compound, space group, case, functional, shear stress (true) at 1.4% applied shear strain [GPa], shear stress (true) at 3.5% applied shear strain [GPa], shear stress (true) at 7% applied shear strain [GPa], shear stress (true) at 10.5% applied shear strain [GPa], shear stress (true) at 14% applied shear strain [GPa], shear stress (true) at 17.5% applied shear strain [GPa]
InP, F-43m, "ordered alloy with C on 1 of 8 P sites, neutral In8P7C cell of symmetry F-43m, in shear on (111) along [11-2], other stresses relaxed", DFT-PBEsol, 0.29, 0.72, 1.37, 1.95, 2.46, 2.88